Computed values

## InGa2BAs4 (Cm)
MS1 results
heat of formation: -0.11 eV atom⁻¹

## Ti6SnPb (Amm2)
DFT-HSE06 results
heat of formation: -0.20 eV atom⁻¹

## Pb4ZnTeSe4 (I4/m)
PET-OMAD-S (machine-learned potential) results
heat of formation: -0.43 eV atom⁻¹

## strontium oxide (P6_3/mmc), input structure: wurtzite (B4)
TM results
heat of formation: -2.72 eV atom⁻¹
measured: SrO (Fm-3m): formation enthalpy -141.2 kcal/mol

## BaSbBiO6 (P312)
MS-PBEl results
heat of formation: -1.60 eV atom⁻¹

## ZrZnInAl (Pmmm)
MS-B86bl results
heat of formation: -0.40 eV atom⁻¹

## NaKH2 (R3m)
DFT-PBEsol results
heat of formation: -0.13 eV atom⁻¹

## HfTaGaC (P-3m1)
DFT-r2SCAN results
heat of formation: -0.73 eV atom⁻¹

## ZrTiAl6 (P-6m2)
PET-OMat-S (machine-learned potential) results
heat of formation: -0.36 eV atom⁻¹

## MoPAs (C2/m)
OFR2 results
heat of formation: -0.41 eV atom⁻¹

## SrPt2Zn3 (P6/mmm)
WC results
remark: doubtful: it includes the strain energy of another functional's geometry
heat of formation: -0.59 eV atom⁻¹

## VZn3 (Pm-3m)
DFT-r2SCAN results
heat of formation: -0.08 eV atom⁻¹

## Ta2RhPd (P4/mmm)
SOGGA11 results
heat of formation: -0.43 eV atom⁻¹

## Ta2CoAl3 (R-3m)
rVV10 results
heat of formation: -0.42 eV atom⁻¹

## AgTlSTe (I2_12_12_1)
r2SCAN-L results
remark: doubtful: it includes the strain energy of another functional's geometry
heat of formation: -0.16 eV atom⁻¹

## Zr5NbC2N4 (P-6m2)
DFT (LDA) results
remark: doubtful: it includes the strain energy of another functional's geometry
heat of formation: -1.57 eV atom⁻¹

## Ti4GaB2S (P-6m2)
AM05 results
heat of formation: -0.77 eV atom⁻¹

## AuSn (P2/m)
rev-vdW-DF2 results
remark: doubtful: it includes the strain energy of another functional's geometry
heat of formation: 0.04 eV atom⁻¹
measured: AuSn (hexagonal, P63/mmc): formation enthalpy -30.5 kJ/mol (298 K)

## TaNi6In (P4/mmm)
DFT-HSE06 results
remark: doubtful: it includes the strain energy of another functional's geometry
heat of formation: -0.22 eV atom⁻¹

## Ba2AlBiO6 (Fm-3m)
RPA@r2SCAN results
heat of formation: -2.49 eV atom⁻¹

## Sr4Au6GaSi (Fmm2)
SCAN+rVV10 results
heat of formation: -0.84 eV atom⁻¹

## InCu2Bi (Pmmn)
optB86b-vdW results
remark: doubtful: it includes the strain energy of another functional's geometry
heat of formation: 0.06 eV atom⁻¹

## Zr2Pd (C2/m)
DFT-HSE06 results
heat of formation: -0.57 eV atom⁻¹

## FrLuO2 (P6_3/mmc)
r2SCAN+D3(BJ)-ATM results
heat of formation: -2.81 eV atom⁻¹